DFT results

PBEsol ΔSCF on r²SCAN+rVV10 geometries gives a Cl atom (bonded to 3 Ru of the surface; one of 3 alike) of the adsorbed product of the step MoCl3* → MoCl2* + Cl* (earlier: MoCl5 dissociates at its bond to Cl, then the fragment gives Cl to the face) on clean Ru(0001) (adsorbate coverage of 0.99 per nm²) (remark: its lab check passed, but had no case like this; the product may have lower forms) a BE(Cl 2p3/2) relative to the Fermi edge with single-line experimental calibration of 198.96 eV.
optB88-vdW//r²SCAN+rVV10 gives the reaction C3H7Cl2Si* + H2O → C3H8Cl2OSi + H* at a full inhibitor layer of trichloro(propyl)silane (bound by Si(nPr)Cl3 + H* → SiC3H7Cl2* + HCl; 2.5 per nm²) on amorphous HfO2 with 6.7 OH per nm² (1.19 nm² cell) (remark: r2SCAN+rVV10 missed its lab check on layers' densities and losses; one patch of a glass that a learned potential made; other bonds change too) an energy of the adsorbed products relative to the separated reactants of 0.51 eV, an E(separated products) − E(separated reactants) of 1.08 eV and a product desorption energy of 0.57 eV.
ωB97M-V//r²SCAN+rVV10 gives the reaction OH* + MeSO3H → O3SMe* + H2O (surface group's replacement) on hydroxylated bixbyite In2O3(111) (3.4 bridging OH nm⁻²) (1.78 nm² surface cell) (remark: not checked against measurements; the product isn't quite the equation's) an E(separated products) − E(separated reactants) of -1.63 eV, an energy of reaction from isolated reactants to adsorbed products, before any product desorbs of -2.63 eV and an E_des of the gaseous product of 1.00 eV.
ωB97M-V//ωB97X-D3(BJ) gives the gas-phase dissociative ionization e⁻ + SnMe3(OCH2CF3) → SnMe3⁺ + OCH2CF3 + 2 e⁻ (remark: not checked against measurements) a thermodynamic threshold energy at 0 K of 10.06 eV.
ωB97M-V//r²SCAN+rVV10 predicts that the reaction CoCp(CO)2 → Co(C5H5)(CO)* + CO (CoCp(CO)2 = dicarbonyl(cyclopentadienyl)cobalt) on a-SiO2 slab with 4.1 surface OH per nm² (1.45 nm² supercell) (remark: not checked against measurements; one patch of a glass that a learned potential made; the slab has a lower form) has an energy of the adsorbed products relative to the separated reactants of 0.71 eV, an E(separated products) − E(separated reactants) of 0.89 eV and a product desorption energy of 0.18 eV.
HSE06 on r²SCAN geometries predicts that Ia-3 In2O3 containing 1.9×10²¹ Ti atoms/cm³ in place of 6.25% of the In atoms (neutral dopant in a periodic supercell, site coordinated by 6 O, undoped r2SCAN lattice parameters, site symmetry 2, without SOC) (remark: not checked against measurements; another form is close in energy, and other methods may prefer it; one dopant per cell can't show mixed charge states) has a number of conduction electrons per impurity atom of 1.
RPBE predicts that bcc Mo asymmetric Σ75 (3 -4 0)/(2 -11 10) GB, 52.2° misorientation, with interstitial O (site ranked 119 of 142 by stability with a machine-learned interatomic potential (1 = most stable), 0.67 solute atoms/nm²) (remark: not checked against measurements) has an energy of segregation from the most favorable bulk Mo site (negative for exothermic segregation) of -0.83 eV.
PBEsol ΔSCF on r²SCAN+rVV10 geometries gives a C atom (bonded to 2 H, O and C; one of 4 alike) of gaseous tetraethoxysilane (Si(OEt)4) (gas phase, single molecule) a C 1s XPS binding energy on the vacuum scale with single-line experimental calibration of 291.99 eV and a XPS chemical shift of C 1s vs. C bonded to 4 H in CH4(g) of 1.15 eV.
hybrid DFT (HSE06) predicts that copper on the boron site in freestanding monolayer h-BN (remark: such sites, shapes and spins missed their lab check) has a spin magnetic moment per supercell, charge state 0 of 2 μB, a minimum Cu–N distance for defect charge 0 of 1.81 Å, a net atomic charge of Cu from Bader analysis, charge state 0 of 1.05 e, a spin magnetic moment per supercell, charge state -1 of 1 μB, a minimum Cu–N distance for defect charge -1 of 1.82 Å and a net atomic charge of Cu from Bader analysis, charge state -1 of 0.98 e.
RPBE//r²SCAN+rVV10 gives the reaction Hf* + 4 F* + 4 Al(CH3)3(g) → Hf vacancy + Hf(CH3)4(g) + 4 AlF(CH3)2(g) at a top Hf atom (originally bonded to 6 F) on non-crystalline HfF4 (1.39 nm² surface cell) (remark: r2SCAN+rVV10 missed its lab check on which materials etch; one site of one small amorphous model) a total reaction energy per atom removed of 2.03 eV.
transition-state theory on optB88-vdW//r²SCAN+rVV10 (no better than guessing on published processes) gives the initial uptake of (2,4-dimethylpentadienyl)(ethylcyclopentadienyl)ruthenium after the inhibitor bis(dimethylamino)dimethylsilane (100 Pa; a layer with a one-molecule gap in each cell wherever it stays) on clean (100) face of TiN versus amorphous Si3N4 carrying 4.3 NH2 and 4.3 NH groups per square nanometer (precursor pressure at the surface 10 Pa) (remark: r2SCAN+rVV10 missed its lab check on sticking probabilities; first steps on ideal surfaces, not a film's selectivity; one patch of a glass that a learned potential made; the slab has a lower form; this approach missed its lab check on selectivity; uptake on Si3N4 may be too low; uptake on TiN(100) is rough) a log10 of the uptake rate on TiN(100) over that on Si3N4 at 250 °C of -4.9.
r²SCAN-D4//ωB97X-D3(BJ) gives cleavage of the SiHCl2–Br bond in gas-phase SiHCl2Br (remark: not checked against measurements) a D_0 of 3.89 eV.
r²SCAN with semicore states predicts that an O atom (bonded to 1 In, 1 Ga and 1 Zn at 1.83 to 2.04 Å) in InGaZnO4 (amorphous, low density, 4.75 g/cm³) (quenched, defect-free, sample ID 3) (remark: such values missed their lab check; a learned potential made the glass) has a ¹⁷O quadrupole coupling constant (C_Q) of 5.01 MHz.
DFT (PBEsol) gives random substitution of tungsten by silicon in W (Im-3m) (12.0 defects per 100 lattice sites) an RMS atomic displacement from lattice sites of 0.04 Å and a largest principal strain against the perfect crystal at equal volume (in any cell, uncertain by up to 2 points) of 0.3 %.
r²SCAN+rVV10 gives MoF6 adsorbed on bare Si0.5Ge0.5(100), with buckled dimers (p(2×2)) (coverage 0.82 per nm², intact) (remark: partly dissociated, with a bond stretched by over 18%; the gap nearly closes, so it's sensitive to the cell and method; one random arrangement of the alloy) a shortest F(adsorbate)-Ge(surface) bond length of 1.84 Å, a shortest F(adsorbate)-Si(surface) bond length of 1.68 Å and a largest change in Mo-F bond length on adsorption of 0.464 Å.
DFT (r2SCAN) predicts that N on O's site in amorphous In-Ga-Zn oxide (In:Ga:Zn = 1:4:1) (at an O site originally bonded to Ga at 1.83 Å, Ga at 1.87 Å, Ga at 1.97 Å) (remark: a learned potential made the glass; not checked against measurements, and a related check on crystals missed; the RPA puts such levels lower in energy; one site in one model) has a (+/-) thermodynamic transition level below the conduction band edge of 1.11 eV.